Computed values

HSE06 with spin-orbit coupling where it matters, at 300 K gives rhombohedral germanium selenide (R-3m, no. 166) (carriers: holes) a density-of-states mass of the holes in HSE06 of 0.98 mₑ.
HSE06 with spin-orbit coupling where it matters, at 300 K predicts that Be2(NH3)B2N2F4 (P3) has a density-of-states mass of the holes in HSE06 of 1.69 mₑ.
HSE06 with spin-orbit coupling where it matters, at 300 K gives monoclinic ordered W1.5Mo1.5S10 (Pm, no. 6) (carriers: holes) a density-of-states mass of the holes in HSE06 of 0.77 mₑ.
HSE06 with spin-orbit coupling where it matters, at 300 K gives TiSn2O4 (P42/mbc) (carriers: holes) a density-of-states mass of the holes in HSE06 of 3.03 mₑ.
HSE06 with spin-orbit coupling where it matters, at 300 K gives trigonal thallium(I) fluoride (P-3m1, no. 164) a density-of-states mass of the holes in HSE06 of 11.53 mₑ.
HSE06 with spin-orbit coupling where it matters, at 300 K gives trigonal MgAs2Cl2 (P-3m1, no. 164) a density-of-states mass of the holes in HSE06 of 0.80 mₑ.
HSE06 with spin-orbit coupling where it matters, at 300 K predicts that α-GeTe (R3m) has a density-of-states mass of the holes in HSE06 of 0.99 mₑ.
HSE06 with spin-orbit coupling where it matters, at 300 K gives In2WN4 (I-42d) a density-of-states mass of the holes in HSE06 of 2.71 mₑ.
HSE06 with spin-orbit coupling where it matters, at 300 K gives tetragonal Sr8As5Br (I-4, no. 82) a density-of-states mass of the holes in HSE06 of 0.65 mₑ and a density-of-states mass of the electrons in HSE06 of 0.23 mₑ.
HSE06 with spin-orbit coupling where it matters, at 300 K gives ScHS (P-6m2) (carriers: holes) a density-of-states mass of the holes in HSE06 of 0.22 mₑ.
HSE06 with spin-orbit coupling where it matters, at 300 K predicts that cubic Cs2KSb (F-43m, no. 216) has a density-of-states mass of the holes in HSE06 of 2.69 mₑ.
HSE06 with spin-orbit coupling where it matters, at 300 K predicts that LiMg2Sc2AsS4 (C2/m) (carriers: holes) has a density-of-states mass of the holes in HSE06 of 0.86 mₑ.